- In4MnMgSe5S3 (P1): PET-OMat-S (machine-learned potential) volume 25.1 Å³/atom
- InAgTi, (11-20)-oriented film, approximately 9 Å thick, with Hg on the outermost Ag sites: r2SCAN meta-GGA density of states within about 0.2 eV of the Fermi level 0.834 states/eV per atom
- Mo2C (Pnnm), (010) surface, 13.0 Å film: HSE06 hybrid DFT density of states within about 0.2 eV of the Fermi level 0.485 states/eV per atom
- Ga3Au4Sr2Ge (C222): vdW-DF2 (remark: doubtful: it relaxed to a cell whose proportions differ from the given one's by over 8%) density of states within about 0.4 eV of the Fermi level 0.492 states/eV per atom
- rock-salt ZnO (Fm-3m), point defect Ca_{Zn}, dopant: Ca, 12.5%: HSE06 hybrid DFT lattice constant a 4.340 Å, mean distance from the doped site to its 6 nearest neighbours 2.243 Å, change in volume per atom 4.651 %
- Ni5Fe4 (Immm), (010) surface, slab thickness = 17.6 Å: MACE-MPA-0 (machine-learned potential) (remark: doubtful: a label or description may not fit the structure that was computed) surface energy 2.94 J/m2
- HfCo4Ag (F-43m), Ni substituting for Co, 1 in 16: r2SCAN meta-GGA substitution energy -0.25 eV
- TaSn2 (P3212), As substituting for Sn, 1 in 18: BEEF-vdW density of states within about 0.4 eV of the Fermi level 0.430 states/eV per atom
- UAu2Al2 (Cmme), (110) surface, 4.3 Å film: DFT-LDA (remark: not the ground state) density of states within about 0.2 eV of the Fermi level 2.482 states/eV per atom, spin polarisation near the Fermi level 65.52 %
- TlBaSb (P63mc), (10-10) surface, slab thickness = 4.2 Å: WC ionization potential 3.28 eV
- MgS (P42/mnm), (001) surface, slab thickness = 10.2 Å: HSE06 hybrid DFT surface energy 0.65 J/m2
- CSi3 (Cmme): r²SCAN+rVV10 density of states within about 0.4 eV of the Fermi level 0.130 states/eV per atom
- Sc3InO2 (Pmmn): optB86b-vdW density of states within about 0.4 eV of the Fermi level 0.386 states/eV per atom
- fluorite-type Sn2Pt, point defect Pb_{Sn}, 1/16 substitution: DFT (PBEsol) substitution energy 0.52 eV
- CuPd2 (I4/mmm), (101) surface, slab thickness = 13.2 Å: HISS density of states within about 0.2 eV of the Fermi level 0.407 states/eV per atom
- Ni2MoTi3 (P4/mmm), (110) surface, slab thickness = 4.4 Å: SG4 (remark: doubtful) density of states within about 0.2 eV of the Fermi level 1.174 states/eV per atom
- ordered Mg1.5Zn0.5Au (P4/mmm), (101) surface, slab thickness = 9.4 Å: r²SCAN+SOC (remark: doubtful: it includes the strain energy of another functional's geometry) surface energy 1.12 J/m2
- beta-HgS, point defect Re_{Hg}, 1/16 substitution: rSCAN (remark: doubtful: it includes the strain energy of another functional's geometry) substitution energy 1.66 eV
- Al2GaInP4 (P-4m2), neutral point defect V_{In}, 32-atom simulation cell, with respect to the elemental phases: r2SCAN meta-GGA formation energy 4.61 eV
- ordered CdS0.5Se0.5 (Pmmn), (100) surface, slab thickness = 5.8 Å: DFT (PBEsol) work function 4.97 eV
- GaInSc4N2 (P-6m2), point defect Se_{N}, 1/8 substitution: HSE06 hybrid DFT substitution energy 2.21 eV
- antifluorite Mg2Ge: HSE06 hybrid DFT calculated widest gap near the Fermi level 0.571 eV, calculated gap between filled and empty levels 0.571 eV [experiment: band gap = 0.54 eV (antifluorite, 298 K)]
- Tl2FrCl3 (I4/mmm), (100) surface, slab thickness = 9.4 Å: N12-SX electron affinity 1.50 eV
- In2SeS4 (C2/m): r²SCAN+D3(BJ) electron effective mass 0.33 m_e